First-principles data

Crystal & Symmetry & Case & Theory & Result \\
\hline
Sn3As4 & P-43m & - & r2SCAN+rVV10 & D$_{calc}$ 5.65 g/cm3; E$_{compound}$ − E$_{competing}$ phases 14 meV per atom; cohesive energy (E$_{coh}$) 3.30 eV per atom \\
Cs$_4$Se$_4$V (0 0 1) surface & I4$_1$/acd & - & r2SCAN & specific surface energy 0.19 J m⁻² \\
pyrite-type CdSe$_2$ & Pa-3 & temperature: 600, bands: hse06, carriers: electrons, doping: 19 & strained cells' stresses (r2SCAN+rVV10) & longitudinal elastic modulus (AMSET input) 91 GPa \\
S$_7$W$_2$ & P3m1 & - & an independent-particle absorption spectrum (r2SCAN, shifted to HSE06's gap) & calculated blueshift of the optical absorption onset from the electronic band gap 0.72 eV; birefringence Δn at 589 nm 0.875; RI at 589 nm 3.39 \\
BiGaO3 & R3c & - & HSE06, of the electrons alone, at long wavelengths & optical anisotropy Δn 0.050; refractive index n 2.259 \\
GaMo$_2$Zn$_3$ (11-20) surface & P6$_3$/mmc & - & r2SCAN & work function 4.31 eV \\
ScHf3N4 & R-3m & - & LDA & volume per atom 11.1 Å³/atom \\
Ag$_2$GeSeTe$_2$ & Cmc2$_1$ & temperature: 600, bands: hse06, carriers: holes, doping: 19 & AMSET without the carriers' screening of phonons (r2SCAN's bands fitted to HSE06's, with spin-orbit coupling) & p-type Seebeck coefficient S (10¹⁹ cm⁻³, 600 K, AMSET) 470 μV K⁻¹ \\